Computed values

r²SCAN run on rutile-type ruthenia, (100) slab, thickness t = 6.7 Å finished: near-Fermi-level density of states (DOS, window half-width ≈ 0.2 eV) = 0.614 states/eV per atom
r²SCAN+SOC run on HfZrAg (space group P4/mmm) finished: near-Fermi-level density of states (DOS, window half-width ≈ 0.2 eV) = 0.420 states/eV per atom
OFR2 run on In₂ZnZr₃ (space group P4/mmm, tetragonal) finished: near-Fermi-level density of states (DOS, window half-width ≈ 0.2 eV) = 0.715 states/eV per atom
HSE06 run on Ir4CoAl5 (space group P4/mmm), (110) surface, 8.4 Å film finished: near-Fermi-level density of states (DOS, window half-width ≈ 0.2 eV) = 0.289 states/eV per atom, spin polarization ratio near the Fermi energy = 2.43 %
LDA run on Ti₅Sb (space group Cmmm, orthorhombic) finished: near-Fermi-level density of states (DOS, window half-width ≈ 0.2 eV) = 1.214 states/eV per atom
HSE06 run on CuNiY, (110)-oriented film, film thickness ~9 Å, plane indexed on the ordered lattice finished: near-Fermi-level density of states (DOS, window half-width ≈ 0.2 eV) = 0.419 states/eV per atom
r²SCAN+D3(BJ) run on CaY2As2 (space group P4/mbm), (100) surface, 11.6 Å film finished: near-Fermi-level density of states (DOS, window half-width ≈ 0.2 eV) = 0.336 states/eV per atom
PBEsol run on ZnNi₅Pt₆ (space group Immm, orthorhombic), (001) slab, thickness t = 17.2 Å finished: near-Fermi-level density of states (DOS, window half-width ≈ 0.2 eV) = 1.410 states/eV per atom, spin polarization ratio near the Fermi energy = -39.94 %, maximum spin magnetic moment on a single atom = 0.742 Bohr magnetons
PBEsol run on V (vanadium metal) (space group Pm-3n, cubic), (001) slab, thickness t = 11.2 Å finished: near-Fermi-level density of states (DOS, window half-width ≈ 0.2 eV) = 1.488 states/eV per atom
HSE06 run on Zn₂AgAu₂Ca (space group P-3m1, trigonal), (11-20) slab, thickness t = 8.9 Å (remark: doubtful) finished: near-Fermi-level density of states (DOS, window half-width ≈ 0.2 eV) = 0.360 states/eV per atom
HISS run on SnCu₂Ca₂ (space group C2/c, monoclinic), (010) slab, thickness t = 11.2 Å finished: near-Fermi-level density of states (DOS, window half-width ≈ 0.2 eV) = 0.251 states/eV per atom
optB88-vdW run on HfTiN2 (space group R-3m), (11-20) surface, 6.2 Å film finished: near-Fermi-level density of states (DOS, window half-width ≈ 0.2 eV) = 0.576 states/eV per atom